Simulation summary

According to a collision-limit estimate on r2SCAN-D4//PBE0-D3(BJ) with Lindemann falloff, the gas-phase reaction CH2CHCHCH2 → CH2CHCCH2 + H (remark: not checked against measurements) has a log10 of an upper bound on the rate constant in s⁻¹ (300 °C, in 100 Pa of N2) of -18.0. According to a collision-limit estimate on ωB97M(2)//PBE0-D3(BJ) with Lindemann falloff, the gas-phase reaction WO2Br2 → WOBr2 + O (remark: not checked against measurements; a ground state's spin is unsure) has a log10 of an upper bound on the rate constant in s⁻¹ (300 °C, in 100 Pa of N2) of -44.9. According to a collision-limit estimate on CCSD(T)//PBE0-D3(BJ) with Lindemann falloff, the gas-phase reaction SiH3OCH(CH2N(CH3)2)(CH3) → SiH3OCH(CH2NCH3)(CH3) + CH3 (remark: not checked against measurements) has a log10 of an upper bound on the rate constant in s⁻¹ (300 °C, in 100 Pa of N2) of -10.1. According to transition-state theory on PBE0-D3(BJ) with Lindemann falloff, the gas-phase reaction Al(EtCp)Cl2 → Al(CH3)Cl2 + cyclo[C(CH2)CHCHCHCH] (remark: the same calculation in ωB97M-V missed its lab check on main-group rates; a bond opens before this saddle, over an unknown barrier) has a log10 of an upper bound on the rate constant in s⁻¹ (300 °C, in 100 Pa of N2) of -5.9. According to transition-state theory on r2SCAN-D4//PBE0-D3(BJ) with Lindemann falloff, the gas-phase reaction Al(N(CH3)2)2(MeCp) → AlH(N(CH3)2)2 + cyclo[C(CH2)CHCHCHCH] (remark: the same calculation in ωB97M-V missed its lab check on main-group rates; a bond opens before this saddle, over an unknown barrier) has a log10 of an upper bound on the rate constant in s⁻¹ (300 °C, in 100 Pa of N2) of -4.2. At the transition-state theory on ωB97M-V//PBE0-D3(BJ) with Lindemann falloff level, the gas-phase reaction Ir(MeCp)(chd) → IrH(chd) + cyclo[C(CH2)CHCHCHCH] (chd: 1,3-cyclohexadiene) (remark: this method missed its lab check on main-group rates; the saddle lies below the separated products; a bond opens before this saddle, over an unknown barrier) shows a log10 of an upper bound on the rate constant in s⁻¹ (300 °C, in 100 Pa of N2) of -14.9. According to a collision-limit estimate on PBE0-D3(BJ) with Lindemann falloff, the gas-phase reaction cyclo[C(CHCH3)CHCHCHCH] → cyclo[C(CHCH2)CHCHCHCH] + H (remark: not checked against measurements) has a log10 of an upper bound on the rate constant in s⁻¹ (300 °C, in 100 Pa of N2) of -12.5. At the a collision-limit estimate on ωB97M(2)//PBE0-D3(BJ) with Lindemann falloff level, the gas-phase reaction Si3H8 → SiH3SiH + SiH4 (remark: not checked against measurements) shows a log10 of an upper bound on the rate constant in s⁻¹ (300 °C, in 100 Pa of N2) of -2.8.